Computed values

reaction Al(CH3)2Cl* → Al(CH3)2* + Cl* on Al-terminated γ-TiAl(110) precovered with 3.7 CH3CH(CH3)O per nm², surface cell area 1.37 nm² | optB88-vdW//rev-vdW-DF2 (remark: the same calculation in rev-vdW-DF2 missed its lab check on clean surfaces' barriers; an adsorbed state may be short-lived; the layer rearranges into a higher form than its reference, and a lower one may exist; the search may have missed a lower arrangement of the layer; no saddle, as the path falls straight to the products) | E_max(proposed path) − E(adsorbed reactant) 0.24 eV
reaction Rh(Me-amd)(CO)2* → Rh(CO)2* + Me-amd* on Rh(111) precovered with 5.1 C2H5 per nm², 1.57 nm² cell, Me-amd: N,N'-dimethylacetamidinate | rev-vdW-DF2 (remark: this method missed its lab check on clean surfaces' barriers; a ligand is bound by another atom than usual; no saddle, and the path may rise further) | E_max(proposed path) − E(adsorbed reactant) 1.35 eV
HI dissociation (HI* → H* + I*) on NbSi2(10-12), Si terminated, at an Si precoverage of 9.8 per nm², surface cell area 1.53 nm² | optB88-vdW//rev-vdW-DF2 (remark: the same calculation in rev-vdW-DF2 missed its lab check on clean surfaces' barriers; an adsorbed state may be short-lived; no saddle, as the path falls straight to the products; the top lies below the separated reactants or products) | E_max(proposed path) − E(adsorbed reactant) -0.06 eV
MoI3* → MoI2* + I* on the Si-terminated (10-11) surface of hexagonal MoSi2 | rev-vdW-DF2 (remark: this method missed its lab check; the surface itself rearranges; no saddle, as the path falls straight to the products; the top lies below the separated reactants or products) | E_max(proposed path) − E(adsorbed reactant) -0.03 eV
elementary step MoOF4* → MoF4* + O* on F-covered Mo(110) with 10.7 preadsorbed F atoms per nm², surface cell area 1.12 nm² | r²SCAN+rVV10//rev-vdW-DF2 (remark: the same calculation in rev-vdW-DF2 missed its lab check on clean surfaces' barriers; the layer rearranges into a higher form than its reference, and a lower one may exist; an adsorbed state may be short-lived; the layer has a lower arrangement that the search missed; the barrier may be far too high, as the top wasn't joined to the reactant; no saddle, as the path falls straight to the products) | E_max(proposed path) − E(adsorbed reactant) 0.27 eV
Al(CH3)ClI* → AlClI* + CH3* on the Al/Cu-terminated η2-CuAl(001) surface, indexed with b < c < a | RPBE//rev-vdW-DF2 (remark: no saddle was found on the path) | E_max(proposed path) − E(adsorbed reactant) 0.58 eV | Ea,app along the proposed path (gas-phase reactant as reference) -0.69 eV
reaction HCOOH* → COOH* + H* on Ru(0001) precovered with 2.9 TMM per nm², 1.02 nm² cell, tmm: trimethylenemethane | r²SCAN+rVV10//rev-vdW-DF2 (remark: the same calculation in rev-vdW-DF2 missed its lab check on clean surfaces' barriers; the barrier may be far too high, as the top wasn't joined to the reactant; no saddle, as the path falls straight to the products) | E_max(proposed path) − E(adsorbed reactant) 0.57 eV | E_max(proposed path) − E(separately adsorbed products) 1.02 eV
the reaction AlH3(N(CH3)3)* → AlH3* + N(CH3)3* on Al/Ir-terminated IrAl(110) precovered with 9.8 F per nm², 1.02 nm² cell | optB88-vdW//rev-vdW-DF2 (remark: the same calculation in rev-vdW-DF2 missed its lab check on clean surfaces' barriers; the surface itself rearranges; a bond is so stretched that an adsorbate may be little more than its pieces; the layer rearranges into a lower form than its reference; it may split as it lands; the layer has a lower arrangement that the search missed; counts from the reactant's rearranged layer; the search may have missed a lower arrangement of the layer; may include a further rebuilding of the surface; no saddle was found on the path) | E_max(proposed path) − E(adsorbed reactant) 1.00 eV
Co(CO)4* → Co(CO)3* + CO* over CoSi(100) terminated by Co and Si, CH3 precoverage 5.1 nm⁻², surface cell area 1.17 nm² | RPBE//rev-vdW-DF2 (remark: a pose with a barely broken bond is lower; an adsorbed state may be short-lived; it may split as it lands; the barrier may be too low, as DFT didn't follow the whole path; no saddle was found on the path) | E_max(proposed path) − E(adsorbed reactant) 0.18 eV
reaction Al(dmap)(CH3)2* → Al(dmap)(CH3)* + CH3* on Al-terminated NiAl(100), dmap: 1-dimethylamino-2-propoxide | rev-vdW-DF2 (remark: this method missed its lab check; no saddle, as the path falls straight to the products; the top lies below the separated reactants or products) | E_max(proposed path) − E(adsorbed reactant) -0.02 eV | Ea,app along the proposed path (gas-phase reactant as reference) -2.26 eV
the reaction AlH3(N(CH3)3)* → AlH3* + N(CH3)3* on Al-terminated Al3Ti(110) precovered with 3.6 N(CH3)2 per nm², 1.4 nm² cell | r²SCAN+rVV10//rev-vdW-DF2 (remark: the same calculation in rev-vdW-DF2 missed its lab check on clean surfaces' barriers; an adsorbed state may be short-lived; it may split as it lands; getting through the layer probably has a higher barrier; no saddle, as the path falls straight to the products; the top lies below the separated reactants or products) | E_max(proposed path) − E(adsorbed reactant) -0.25 eV
the reaction CuI* → Cu* + I* on Al-terminated θ-CuAl2(001) precovered with 19.2 H per nm², 1.46 nm² cell | RPBE//rev-vdW-DF2 (remark: the layer rearranges into a higher form than its reference, and a lower one may exist; no saddle was found on the path) | E_max(proposed path) − E(adsorbed reactant) 0.70 eV | E_max(proposed path) − E(separately adsorbed products) 0.50 eV | Ea,app along the proposed path (gas-phase reactant as reference) -1.72 eV | adsorbate-induced change in the proposed pathway's maximum energy with respect to the clean surface (gas reference) 0.41 eV